MS1 gives the (101) facet of Rb2OsO4 (rubidium osmium oxide) (space group I-42m, no. 121) (10.2-Å-thick slab) (remark: doubtful: it includes the strain energy of another functional's geometry) a surface energy σ of 0.1 J m-2.

HSE06 gives the (010) facet of Ca-Y-Pt compound CaYPt2 (space group Amm2, no. 38) (9.6-Å-thick slab) (remark: doubtful: it includes the strain energy of another functional's geometry) a surface energy σ of 1.2 J m-2.

vdW-DF3-opt2 predicts that the (101) surface of SrMg4 (space group I4/m) (12.8 Å film) (remark: doubtful: it includes the strain energy of another functional's geometry) has a surface energy σ of 0.8 J m-2.

BEEF-vdW predicts that the (100) facet of Ti-Ag compound Ti2Ag (space group I4/mmm, no. 139) (5.8-Å-thick slab) (remark: doubtful: it includes the strain energy of another functional's geometry) has a surface energy σ of 1.7 J m-2.

SG4 predicts that the (101) surface of WIr5Al4 (space group P4/mmm) (11.4 Å film) (remark: doubtful: it includes the strain energy of another functional's geometry) has a surface energy σ of 3.1 J m-2.

HSE06 gives the (11-20) surface of Nb2CuC (space group P63/mmc) (4.7 Å film) (remark: doubtful: it includes the strain energy of another functional's geometry) a surface energy σ of 2.5 J m-2.

HSE06 predicts that the (100) facet of Hf-Nb-Au compound HfNbAu (space group P4/nmm, no. 129) (8.5-Å-thick slab) (remark: doubtful: it includes the strain energy of another functional's geometry) has a surface energy σ of 2.1 J m-2.

PET-OMat-S (machine-learned potential) predicts that the (10-10) facet of Ba-Rh-In compound BaRh2In (space group P6_3/mmc, no. 194) (4.0-Å-thick slab) has a surface energy σ of 1.1 J m-2.

PBEsol predicts that the (110) facet of Y-Pt-Pd-In compound YPtPdIn (space group F-43m, no. 216) (11.8-Å-thick slab) has a surface energy σ of 1.2 J m-2.

r²SCAN+D3(BJ) gives the (100) surface of Cs2MoOBr5 (space group I4mm) (11.2 Å film) (remark: doubtful: it includes the strain energy of another functional's geometry) a surface energy σ of 0.2 J m-2.

PBEsol gives the (010) facet of AlGa2AsTe3 (space group Cm, no. 8) (10.2-Å-thick slab) a surface energy σ of 0.4 J m-2.

HSE06 predicts that the (10-10) facet of VGaO3 (vanadium gallium oxide) (space group P6_3/mmc, no. 194) (5.5-Å-thick slab) (remark: doubtful: it includes the strain energy of another functional's geometry) has a surface energy σ of 1.1 J m-2.

HSE06 predicts that the (010) surface of Mg4La2PtAg (space group Amm2) (11.0 Å film) (remark: doubtful: it includes the strain energy of another functional's geometry) has a surface energy σ of 1.0 J m-2.

SevenNet-l3i5 (machine-learned potential) predicts that the (11-20) surface of SrY2S3 (space group P-3m1) (7.9 Å film) has a surface energy σ of 0.8 J m-2.

HISS predicts that the (100) facet of LaBi2Sb2 (lanthanum bismuth antimonide) (space group Cmcm, no. 63) (9.0-Å-thick slab) (remark: doubtful: it includes the strain energy of another functional's geometry) has a surface energy σ of 0.5 J m-2.

PBEsol predicts that the (010) facet of Pt-Pd-Ga compound Pt3Pd2Ga (space group C2/m, no. 12) (4.2-Å-thick slab) has a surface energy σ of 2.0 J m-2.